crystal & symmetry & method & O K-edge linear dichroism [Mb] & Bethe-Salpeter exciton binding energy Eb of the first O 1s absorption peak [eV] \\
\hline
Li3(O2)F & R-3c & BSE on r2SCAN & 17.20 & 6.5 \\
rhombohedral (S₁₂)(CO₂) & R-3m & BSE on r2SCAN & 9.31 & 3.0 \\
monoclinic CuNOF₆ & C2 & BSE on r2SCAN & 14.50 & 6.5 \\
monoclinic RuO₄ & C2/c & BSE on r2SCAN & 5.04 & 3.8 \\
Ba2Hf2(O2)F10 & C2/m & BSE on r2SCAN & 17.24 & 5.8 \\
triclinic SiNOF₅ & P1 & BSE on r2SCAN & 15.33 & 7.6 \\
rhombohedral (NO)(PF₆) & R3 & BSE on r2SCAN & 15.82 & 8.6 \\
monoclinic BaY₂(O₂)F₆ & C2/m & BSE on r2SCAN & 17.32 & 5.1 \\
monoclinic Ga₃OCl₅ & P2₁/c & BSE on r2SCAN & 3.63 & 1.1 \\
monoclinic (NO)(B₂F₇) & P2₁ & BSE on r2SCAN & 15.44 & 8.6 \\
triclinic RbRuOF₅ & P1 & BSE on r2SCAN & 10.27 & 3.3 \\
Ca2(O2)F2 & C2/m & BSE on r2SCAN & 16.41 & 5.5 \\